Calculated properties

HSE06 predicts that GaAl2Sb3 in Cc has a calculated band gap of 1.63 eV.
PBE gives rhenium(VI) oxide in P6$_3$22 (biaxially strained by -3% in the (0001) plane) (remark: without LO-TO splitting) a top optical phonon of 910 cm⁻¹.
PET-MAD-S 1.6 (machine-learned potential) predicts that Zn$_6$S$_2$Se$_3$Te in P3m1 has a volume of 22.6 Å³ per atom.
In experiments on unstrained ZnS (wurtzite 2H, P63mc), the density is 4.09 g/cm³ (X-ray density). In experiments on unstrained ZnS (wurtzite, P63mc), a = 3.82, c = 6.25 Å. PBEsol gives wurtzite zinc monosulfide (biaxially strained by -1.6% in the (0001) plane) a lattice constant a of 3.723 Å, a lattice constant c of 6.274 Å, a density of 4.297 g/cm³, a mean distance to the nearest neighbour of 2.301 Å, a shortest distance from S to its first shell of neighbours of 2.301 Å and a longest distance from S to its first shell of neighbours of 2.315 Å.
PET-MAD-S 1.6 (machine-learned potential) predicts that W$_3$AlMo$_2$N$_6$ in Cm (+0.75% shear deformation between [001] and [010]) has an energy relative to the unstrained cell of 0.333 meV/atom and a shear stress of 1.441 GPa.
r²SCAN predicts that LaZrNO$_2$ in I2$_1$2$_1$2$_1$ (lattice fixed to that of LaTiNO$_2$) has a mean distance to the nearest neighbour of 2.086 Å and a mean distance from the Zr site to its 6 nearest neighbours of 2.046 Å.
rSCAN predicts that SnGe$_2$O$_6$ in C2 has a volume of 14.7 Å³ per atom.
optB86b-vdW gives RuAlN in P4/nmm (remark: doubtful: it includes the strain energy of another functional's geometry) an energy of formation of 0.25 eV per atom.
r²SCAN gives CdMn$_3$Ru$_4$O$_{12}$ in Im$\bar{3}$ a largest spin moment on one atom of 3.930 μB.
r²SCAN predicts that CeC$_3$O$_6$H$_3$ in R3m (biaxially strained by -2% in the (0001) plane) has a net moment of 0.08 μB per atom.
HSE06+D3(BJ) gives CdZnO$_2$ in P3m1 (biaxially strained by -2.25% in the (0001) plane) a calculated smallest direct gap of 1.079 eV.
PBE predicts that HfWNbN$_3$ in Imm2 has a calculated band gap of 0.00 eV.
PW91 predicts that InGa$_2$P$_2$As in P3m1 has an energy of formation of -0.32 eV per atom.
vdW-DF-cx predicts that Pt$_2$S$_3$Se in P3m1 (remark: doubtful: the gap is so narrow that the bands may be crossed or inverted) has a calculated smallest direct gap of 0.529 eV.
PBE predicts that HfVN$_2$ in Pmmm (biaxially strained by -0.75% in the (001) plane) has a longest distance from N to its first shell of neighbours of 2.195 Å and a strain normal to the (001) plane of 0.262 %.
PBE predicts that Pt3NiGe2Si2 in Pm (+1.6% biaxial strain in the (010) plane) has a lattice constant a of 5.719 Å, a lattice constant b of 3.538 Å, a lattice constant c of 6.150 Å, a density of 11.28 g/cm³, a mean distance to the nearest neighbour of 2.421 Å and a shortest distance from Ge to its first shell of neighbours of 2.451 Å.